DFT results

Calculations on Br2 Cs2 F4 Hf1 in C2/m, No. 12 (+3% biaxial strain in the (001) plane) with DFT (r2SCAN) yield a lattice constant b of 6.608 Å, a lattice constant c of 5.374 Å, a density of 4.288 g/cm³, a mean distance to the nearest neighbour of 2.366 Å and a strain normal to the (001) plane of -2.478 %.
Calculations on Cr5 Ga2 Ti1 in P$\bar{4}$m2, No. 115 (-1.5% uniaxial strain along [100]) with MS-PBEl yield a density of states within about 0.2 eV of the Fermi level of 0.560 states/eV per atom.